When NiSi [Pnma, #62] (MnP-type phase, cell edges b < a < c, stretched along [011] with zero transverse and shear stresses) is calculated with r²SCAN, the small-strain Young's modulus is 251 GPa. We ran optB88-vdW//rev-vdW-DF2 on RhO(acac)(ad) → Rh(acac)(ad) + O(ad) on rhodium (211) (acac: acetylacetonate) (remark: the same calculation in rev-vdW-DF2 missed its lab check) and found that its Ea from the adsorbed reactant is 0.44 eV. We ran a collision-limit estimate on ωB97M-V//PBE0-D3(BJ) on the gas-phase reaction Ga(NH2)(NMe2)2 → Ga(NH2)(NMe2) + NMe2 (remark: not checked against measurements) and found that its upper-bound log10 k(p→∞) at 200 °C, with k in s⁻¹ is -14.1, its upper-bound log10 k(p→∞) at 300 °C, with k in s⁻¹ is -8.1 and its upper-bound log10 k(p→∞) at 400 °C, with k in s⁻¹ is -3.9. We ran LAK on r2SCAN geometries on a Ga atom (neighbours O at 1.88, 1.91, 1.93, 1.99 and 1.99 Å; nearest metal In at 2.71 Å; 4.28 Å from the defect) at an O vacancy (charge +1; the missing O was bonded to 3 Ga; nearest metals Ga at 1.7 Å, Ga at 1.9 Å, Ga at 2.6 Å, Ga at 3.4 Å and Zn at 3.4 Å) in amorphous mixed oxide of indium, gallium and zinc in the atomic proportions 1:2:1 (remark: a learned potential made the glass; this form is never the stable one in HSE06) and found that its integrated s spin density within the atom's PAW sphere is 0.001 electrons, its l = 1 projected spin population in the atom's PAW augmentation sphere is 0.002 electrons and its d-orbital spin population in the atom's PAW sphere is 0.001 electrons. When gaseous C6F5 (name: pentafluorophenyl radical) is calculated with B2GP-PLYP-D3(BJ)//ωB97X-D3(BJ) (remark: not checked against measurements), the first vertical ionization energy is 10.06 eV, the electron affinity (vertical) is 2.86 eV and the vertical detachment energy of the anion is 3.57 eV. When the reaction [C3H8Si]H* + RuO4 → [C3H8Si]ORuO2(OH)* at a full inhibitor layer of (dimethylamino)trimethylsilane (bound by SiMe3(NMe2) + H* → SiC3H9* + C2H7N; 0.7 per nm²) on model SiOCH: methylated a-SiO₂, 2.8 Si-CH₃ nm⁻², 1.4 OH nm⁻² (surface cell area 1.45 nm², p = 10 Pa) is calculated with transition-state theory on HSE06-D3(BJ)//r2SCAN+rVV10 (remark: not checked against measurements; an unconfirmed saddle; one patch of a glass that a learned potential made; the product can fall back, so it assumes a further step that takes 1 s; the slab may have a lower form; with estimated vibrations), the lg(r_net / s⁻¹) per site, competing pathways excluded, T = 150 °C is -7.2, the lg(r_net / s⁻¹) per site, competing pathways excluded, T = 250 °C is -5.8 and the lg(r_net / s⁻¹) per site, competing pathways excluded, T = 350 °C is -4.8. We ran r²SCAN on an O atom (bonded to 2 In and 1 Ga; to 3 In without the defect; 2.27 Å from the defect) at an O vacancy (charge +2; the missing O was bonded to 1 In and 2 Ga; nearest metals Ga at 2.0 Å, Ga at 2.1 Å, In at 2.2 Å, Ga at 3.2 Å and In at 3.2 Å) in a-In-Ga-O (cation ratio In:Ga = 3:1) (remark: not checked against measurements; a learned potential made the glass; without the cell's charged background, about 0.2 eV higher per unit of positive charge; with the core hole its sign may differ) and found that its initial-state chemical shift of the O 1s binding energy from its mean in the defect-free film is -0.05 eV and its O 1s binding energy shift in the initial-state approximation, relative to the same atom without the defect is 0.43 eV. We ran optB88-vdW//r2SCAN+rVV10 on the reaction Ru(dmbd)(CO)3 → Ru(dmbd)(CO)2* + CO (Ru(dmbd)(CO)3 = tricarbonyl(2,3-dimethylbutadiene)ruthenium) at a full inhibitor layer of acetylacetone (enol) (bound by Hacac + NH2* → C5H7O2* + NH3; 3.4 per nm²), less one molecule per cell, on amorphous Si₃N₄ film surface with NH₂ and NH site densities of 4.3 and 4.3 nm⁻², respectively (1.16 nm² of surface per supercell) (remark: not checked against measurements; a spectator ligand has slipped on or left its metal; its edge-sharing tetrahedra may be unusually reactive; one patch of a glass that a learned potential made; the slab has a lower form) and found that its E(separated products) − E(separated reactants) is 1.92 eV. We ran r2SCAN-D4//ωB97X-D3(BJ) on gaseous ZrS (name: zirconium monosulfide) (remark: not checked against measurements; a ground state's spin is unsure; not a one-electron transition, so may not be a spectrum's first strong band) and found that its first vertical ionization energy is 6.90 eV. We ran HSE06 on r2SCAN geometries on an O atom (bonded to 1 In, 2 Ga and 1 Zn; 2.68 Å from the defect) at interstitial H (charge -1; as a hydroxyl; nearest metals Ga at 2.7 Å, Zn at 2.7 Å, In at 2.9 Å, In at 2.9 Å and In at 3.1 Å) in amorphous mixed oxide of indium, gallium and zinc in the atomic proportions 2:2:1 (remark: such values missed their lab check; a learned potential made the glass; metals trap two of the electrons, and in HSE06 such forms are almost never as stable as charge +1) and found that its ¹⁷O quadrupole coupling constant (C_Q) is 2.43 MHz. We ran HSE on a N vacancy in wurtzite GaN (+2 charge state, S = 1/2, near-C3v symmetry) (remark: this charge is never the stable one) and found that its integrated spin density summed over all Ga sites is 0.66 electrons and its integrated spin density summed over all N sites is 0.34 electrons. When the (110) antiphase boundary in AlCo [Pm3̄m, #221] (1/2[11̄1] shift plus lateral slip off the ideal position, plane biaxially compressed by 2%) is calculated with r²SCAN (remark: rough), the normal displacement across the fault (positive for expansion) is 0.17 angstrom. We ran transition-state theory on r2SCAN+rVV10 on the reaction Ru(PhEt)(Et-chd) → Ru(PhEt)* + Et-chd (Ru(PhEt)(Et-chd) = (1-ethyl-1,4-cyclohexadiene)(ethylbenzene)ruthenium) on amorphous TiO2 with 4.1 OH per nm² (1.46 nm² cell, gas at 10 Pa) (remark: this method missed its lab check on sticking probabilities; a higher saddle may lie on the way; a lower path may exist; an upper limit; its electronic state is in doubt; may be too low, as electrons probably enter the slab's coarsely sampled conduction band; one patch of a glass that a learned potential made) and found that its log10 of the reactive sticking probability at 250 °C is -6.7. When P21/c ZrO₂ with 6.25% of the cations replaced by La, charge-balanced by O vacancies at 1.56% site concentration (-3% biaxial strain relative to the polar phase's (001) plane, lowest-energy orientation for this phase, one Zr₃₀La₂O₆₃ SQS cell) is calculated with DFT-LDA (remark: not checked against measurements), the shortest lattice parameter of the pseudocubic cell is 4.890 angstrom, the intermediate pseudo-cubic cell parameter is 5.082 angstrom and the longest pseudocubic axis is 5.364 angstrom. When interstitial Al in α-Al2O3 [R-3c] (charge +2, spin 1/2, about C3 symmetry) is calculated with DD-PBE0 on HSE06 geometries (remark: this charge is never the stable one), the integrated spin density summed over all Al sites is 0.57 electrons and the integrated spin density summed over all O sites is 0.43 electrons. We ran BEEF-vdW on rescaled rev-vdW-DF2 geometries on the B adatom on the mixed Al/Ni-terminated NiAl(110) surface (most favorable site, 1.4 B atoms nm⁻²) (remark: the same calculation in rev-vdW-DF2 missed its lab check on pure metals) and found that its adsorption energy for BH₃(g) + * → B* + 3/2 H₂(g) (negative if exothermic) is -0.07 eV. When SiI₂(ads) on hex. MoSi₂(101̄1) (Si-term.) is calculated with optB88-vdW//rev-vdW-DF2 (remark: the same calculation in rev-vdW-DF2 missed its lab check; the surface itself rearranges), the binding energy to the surface (negative if bound) is -2.65 eV and the energy of formation from HI(g), SiH₄(g) and H₂(g) is -2.78 eV. We ran RPBE//rev-vdW-DF2 on the reaction CF3C(O)2CHC(CF3)O* → CF2C(O)CHC(CF3)(O)O* + F* on Cu(111) (remark: not checked against measurements) and found that its ΔrE for separately adsorbed species is 0.94 eV. When Mg on the Si site in 4H-SiC (substitutional site 2a, coordination number 4 with C ligands, mean bond length at the site 1.88 Å) is calculated with DD-RSH-CAM, the highest stable defect charge state is 1 e. We ran LC-ωPBE-D3(BJ)/SMD//B3LYP-D4 on the aqueous cleavage of the Si-C bond of Si(OH)3-CH2Cl (a cluster model of a low-k film, as made or after a plasma) by OH⁻ (3 further explicit waters, etchant at 1 mol/L, associative path) (remark: this method missed its lab check; the change with temperature is unreliable) and found that its log10 of the pseudo-first-order Eyring rate constant per bond in s⁻¹ at 80 °C and 1 mol/L etchant is -3.7. When an O atom (bonded to 3 Ga at 1.85 to 1.86 Å) in amorphous Ga2O3 (defect-free, quenched sample 4) is calculated with HSE06 on r2SCAN geometries (remark: such values missed their lab check; a learned potential made the glass), the ¹⁷O quadrupole coupling constant (C_Q) is 6.09 MHz. When surface-mediated loss of the CF₃C(O)CC(CF₃)O ligand, Cu(CF₃C(O)CC(CF₃)O)* → Cu* + CF₃C(O)CC(CF₃)O*, on Al-terminated θ-CuAl₂(001) is calculated with optB88-vdW//rev-vdW-DF2 (remark: the same calculation in rev-vdW-DF2 missed its lab check), the Ea from the adsorbed reactant is 0.45 eV. We ran harmonic transition-state theory on r2SCAN+rVV10//rev-vdW-DF2 on Ta(HBr)NBr* decomposition to TaNBr* and HBr* over the N-terminated (101̄1) facet of epsilon-TaN (remark: the same calculation in rev-vdW-DF2 missed its lab check on barriers) and found that its log10 of the rate constant of the forward reaction in s⁻¹ at 200 °C is 9.9, its log10 of the rate constant of the forward reaction in s⁻¹ at 300 °C is 10.4, its log10 of the rate constant of the forward reaction in s⁻¹ at 400 °C is 10.8 and its common logarithm of the rate constant of the back reaction in s⁻¹ per site, at 300 °C and unit coverages is 7.5. When the gas-phase oxidative addition Ni(PF3)3 + SiH4 → NiH(SiH3)(PF3)3 is calculated with ωB97M-V//ωB97X-D3(BJ), the Eckart tunneling enhancement factor at 100 °C for the highest TS of the reaction on the triplet surface is 1, the Eckart tunneling enhancement factor at 200 °C for the highest TS of the reaction on the triplet surface is 1, the Eckart tunneling enhancement factor at 300 °C for the highest TS of the reaction on the triplet surface is 1 and the Eckart tunneling enhancement factor at 400 °C for the highest TS of the reaction on the triplet surface is 1. When a C atom (bonded to 3 H and C; 0.7 Å above the adsorbate-free surface's top heavy atom) of intact adsorbed AlEt3 on bare amorphous InGaZnO4 (coverage 0.86 per nm²) is calculated with PBEsol ΔSCF on r2SCAN+rVV10 geometries (remark: its lab check passed, but had no case like this; one small patch, and a learned potential made the glass; at best metastable, as a reacted form is lower), the C 1s XPS peak position on a binding-energy scale zeroed at the adsorbate-free surface's vacuum level and calibrated with one measured line is 290.87 eV. We ran r²SCAN on an In atom (neighbours O at 2.11, 2.15, 2.16, 2.24, 2.34 and 2.53 Å; nearest metal Ga at 3.14 Å; 2.52 Å from the defect) at interstitial H (charge 0; as H on metal; nearest metals Zn at 1.7 Å, In at 2.5 Å, Ga at 2.6 Å, In at 2.7 Å and In at 2.7 Å) in amorphous mixed oxide of indium, gallium and zinc in the atomic proportions 2:1:1 (remark: a learned potential made the glass; this method's Ga and In couplings were 30 to 70% too small in two measured radicals; the isotropic part lacks core polarization; this form is never the stable one in HSE06) and found that its isotropic hyperfine constant A_iso of ¹¹⁵In is -100 MHz, its smallest-magnitude principal value of the ¹¹⁵In hyperfine tensor is -97.0 MHz, its principal ¹¹⁵In hyperfine coupling constant of intermediate magnitude is -102 MHz and its largest-magnitude eigenvalue of the In-115 hyperfine matrix is -102 MHz. We ran r2SCAN+rVV10//rev-vdW-DF2 on alpha-WSi₂ and found that its formation enthalpy at 298 K including harmonic vibrational contributions is -0.332 eV atom⁻¹. When the elementary step N₂H₄* + F* → NH₂NH* + HF* on Mo(110) is calculated with rev-vdW-DF2, the stretched N-H bond length in the TS geometry (bond breaking) is 1.47 angstrom, the forming H-F bond distance at the TS is 1.08 angstrom, the absolute value of the transition-state imaginary frequency, frozen slab is 260 cm-1, the Bader charge on the adsorbate in the transition state (net) is -0.65 e and the ZPE correction to the forward barrier is -0.11 eV. We ran r2SCAN+rVV10 on single Ir atom on suspended h-BN monolayer containing one Stone-Wales (5-7-7-5) defect (adsorbed state for incidence from below) (remark: the atom heals the defect) and found that its electrons lost by Ir according to Bader charge analysis is -0.88 e, its Hirshfeld-partitioned spin magnetization on Ir is 0.60 Bohr magnetons, its total magnetic moment is 1 Bohr magnetons and its closest Ir–B distance is 1.90 angstrom. We ran ωB97M-V/C-PCM//B3LYP-D4 on the aqueous cleavage of the Si-N bond of Si(NHSiH3)2F-NHSiH3 (a cluster model of silicon nitride) by HO2⁻ (keeping its O-O bond) (associative attack at 1 molar etchant, with 3 more water molecules included explicitly) (remark: this method missed its lab check; the change with temperature is unreliable; ωB97M-V's Si-N barriers are far below those from measured etch rates) and found that its log10 of the pseudo-first-order Eyring rate constant per bond in s⁻¹ at 80 °C and 1 mol/L etchant is 6.2. When HF-mediated Si–O bond scission in the SiO₂ model cluster Si(OH)₃-OSiH₃ in water (associative attack at 1 molar etchant, with 2 more water molecules included explicitly) is calculated with r2SCAN-D4/SMD//B3LYP-D4 (remark: this method missed its lab check), the ΔG‡ at 25 °C (maximum rise in G from the reactants or any prior minimum) is 52.0 kJ mol⁻¹ and the log10 of the pseudo-first-order Eyring rate constant per bond in s⁻¹ at 25 °C and 1 mol/L etchant is 3.7. When the P21/c phase of HfO₂ (coherent with the (011) plane of the polar phase at 0% biaxial strain, in its own most stable orientation) is calculated with r2SCAN+rVV10 (remark: not checked against measurements), the shortest lattice parameter of the pseudocubic cell is 5.080 angstrom, the intermediate pseudo-cubic cell parameter is 5.231 angstrom and the longest pseudocubic axis is 5.384 angstrom.